Calculated properties

compound	space group	system	functional	remark	result
CH3CH2I adsorbed on Ru(0001) precovered with 1.3 dmbd per nm²	-	1.59 nm² cell, dmbd: 2,3-dimethylbutadiene	r2SCAN+rVV10//rev-vdW-DF2	the same calculation in rev-vdW-DF2 missed its lab check on clean surfaces; the clean surface's cell may differ in width	coverage-induced change in adsorption energy from the clean surface (positive if weaker) 0.18 eV
InGaZnO4 in a low-density amorphous state at 4.75 g/cm³	-	O atom (neighbours Zn at 1.86 Å (which has 4 O), Zn at 1.91 Å (4 O), In at 2.05 Å (3 O); 5.09 Å from the defect) at an O vacancy holding one H (charge 0; as H on metal; the missing O was bonded to 1 Ga and 2 Zn; nearest metals Ga at 1.7 Å, Zn at 2.8 Å, Zn at 2.8 Å, In at 3.0 Å and In at 3.6 Å)	LAK on r2SCAN geometries	a learned potential made the glass; this form is never the stable one in HSE06	s-channel spin population in the atom's projector augmented-wave sphere 0.007 electrons; p-projected spin density integrated over the atomic PAW sphere 0.058 electrons
AlCl3* → AlCl2* + Cl* on Al/Ni-terminated NiAl(110) with 3.0 Me-amd per nm²	-	1.64 nm² cell, Me-amd: N,N'-dimethylacetamidinate	r2SCAN+rVV10//rev-vdW-DF2	the same calculation in rev-vdW-DF2 missed its lab check on clean surfaces' barriers	activation barrier relative to the adsorbed reactant 0.13 eV
ordered In0.125Al0.875N	Cm, monoclinic	Re dopant on an Al site (Re_Al), ordered alloy, Wyckoff position 4b, coordinated by 4 N at an average distance of 1.90 Å	r2SCAN meta-GGA	-	d_min(Re–N), q = +4 1.82 angstrom; off-center distance of the Re dopant, charge state +4 0.06 angstrom; d_min(Re–N), q = +3 1.86 angstrom; off-center distance of the Re dopant, charge state +3 0.08 angstrom; d_min(Re–N), q = +2 1.94 angstrom; off-center distance of the Re dopant, charge state +2 0.11 angstrom